First-principles data

Zr4AgCu(1 0 0) (No. 12) (17.1 Å thick film) was studied in PBEsol, where its surface energy equals 2.32 J/m2.
The (001) surface of BaSn (Cmcm) (9.4 Å film) was studied in PBEsol (remark: doubtful: it includes the strain energy of another functional's geometry), where its surface energy equals 0.61 J/m2.
Within PBE+D3(BJ), Bi substituting for Te in IrTe2 (P-3m1) (1 in 18) is found to have a substitution energy of 0.54 eV.
Within PBE, a neutral O vacancy (site 2 of 2) in HfZrTi2O8 (I-4) (24-atom cell, from the pure elements) is found to have a formation energy of 5.46 eV.
Within PBE+D3(BJ), In2AlAs3(11-20) (No. 156) (8.5 Å thick film) is found to have an ionization energy of 4.97 eV.
A 2D sheet of Sb2Se3 (antimony triselenide) (No. 62) (layer count 2) was studied in LDA, where its cleavage energy equals 0.37 J/m2.
HfNiGeSi(0 1 0) (No. 11) (3.7 Å thick film) was studied in r²SCAN (remark: doubtful: it includes the strain energy of another functional's geometry), where its surface energy equals 1.69 J/m2.
Sn2SiGeO8 (No. 47) was studied in SCAN, where its hole mass (harmonic mean over directions) equals 1.714 m_e.
Within PBE+rVV10L, a neutral N interstitial in Ta4N5 (I4/m) (36-atom cell, Ta-rich) (remark: doubtful: it includes the strain energy of another functional's geometry) is found to have a formation energy of 4.44 eV.
Within PBEsol, ordered Mg0.375Zn0.625Te (No. 8) is found to have a mean electron effective mass of 0.11 m_e.
The (10-10) surface of ZnAl2 (P-3m1) (12.1 Å film) was studied in r2SCAN+D4, where its work function equals 4.29 eV.
rock-salt sodium hydride(0 0 1) (12.0 Å thick film) was studied in PBE, where its electron affinity equals 0.87 eV.
The point defect Au_Hg (site 4 of 4) in ordered Hg0.8Zn0.2Se (No. 160) (25% Au doping) was studied in PBE, where its lattice constant a equals 4.303 Å, its lattice constant c equals 52.91 Å, its mean distance from the doped site to its 4 nearest neighbours equals 2.599 Å and its change in volume per atom equals -3.580 %.
Within r²SCAN, a film with its surfaces parallel to the (001) planes of MgPt2Al (≈10-Å-thick layer, indices in the ordered crystal's lattice basis) is found to have a work function of 3.96 eV.
Within LDA, the point defect P_O in tetragonal zirconium dioxide (substituted fraction x = 1/16) is found to have a calculated widest gap near the Fermi level of 1.534 eV and a calculated gap between filled and empty levels of 0.158 eV. Measurements on undoped ZrO2 (tetragonal, P42/nmc) find a band gap of 5.8 eV.
The point defect V_As^0 (next to 1 Al and 3 Ga) in Ga7AlP2As6 (No. 146) (32 atoms per supercell) was studied in PBEsol, where its mean outward shift of the defect site's first shell of neighbours equals -0.068 Å and its largest shift of a host atom equals 0.957 Å.
Within PBE, the (001) surface of TiTa2Si6 (C222) (19.8 Å film) is found to have a density of states within about 0.2 eV of the Fermi level of 0.505 states/eV per atom.
The (100) surface of ScNbO4 (Pmn21) (6.8 Å film) was studied in PBEsol, where its mean distance to the nearest neighbour equals 1.892 Å, its distance between the film's outermost nuclei equals 6.232 Å and its shortest distance between two atoms equals 1.772 Å.
EuTe (europium(II) telluride) (No. 139) (at a (001) biaxial strain of -2%) was studied in PBE, where its lattice constant a equals 4.517 Å and its lattice constant c equals 6.534 Å.
AlSb (aluminum antimonide) (No. 216) was studied in HSE06@PBE, where its calculated band gap equals 1.75 eV. Experiment gives it a band gap of 1.6 eV (sphalerite, 298 K).
A 2D sheet of ordered PtS0.5Se1.5 (No. 10) (1 ML) was studied in r2SCAN+rVV10, where its electron affinity equals 4.67 eV.
The point defect B_N in TiMoN2 (No. 164) (substituted fraction x = 1/18) was studied in PET-MAD-S 1.6 (machine-learned potential), where its substitution energy equals 2.14 eV.
Within HSE06@PBE, a (0 0 1)-oriented surface of LuTaO4 (lutetium tantalate) (No. 13) (7.9 Å thick film) is found to have an electron affinity of 2.63 eV.
Within vdW-DF2, LaCo2B2(1 0 0) (No. 139) (7.1 Å thick film) is found to have a density of states within about 0.2 eV of the Fermi level of 0.711 states/eV per atom.
A 2D sheet of Mo3Se2STe3 was studied in PBEsol, where its calculated band gap equals 1.43 eV.
Si substituting for N (site 6 of 6) in Ga5AlN6 (P3m1) (5.56% Si) was studied in LDA (remark: doubtful: the moment doesn't fit the electron count, so bands are partly filled on this k-mesh), where its net spin moment of the cell equals 0.750 μB and its largest spin moment on one atom equals 0.138 μB.
Within optB88-vdW, rock-salt hafnium monocarbide is found to have a volume of 12.5 Å³/atom.
Within PBE+D3(BJ), a sheet of W3S4Se2 (Cm) (3 layers) (remark: doubtful) is found to have an ionization energy of 4.19 eV.
ordered ZrGe0.5Si1.5(0 0 1) (No. 12) (7.4 Å thick film) was studied in PBE, where its surface energy equals 1.32 J/m2.
Within PBE, TaVN(1 0 0) (No. 129) (6.1 Å thick film) is found to have a mean distance to the nearest neighbour of 2.059 Å, a distance between the film's outermost nuclei of 4.625 Å and a shortest distance between two atoms of 1.962 Å.
Within HSE06@PBE, WZ gallium(III) arsenide(11-20) (10.1 Å thick film) is found to have a calculated band gap of 1.69 eV. Experimentally, bulk GaAs (ZnS type, F-43m) has a band gap of 1.35 eV (298 K).
Within PBEsol, a film with its surfaces parallel to the (001) planes of IrO2 (iridium dioxide) (with a thickness of about 10 Å) is found to have a lattice constant a of 4.479 Å and a mean distance to the nearest neighbour of 1.919 Å.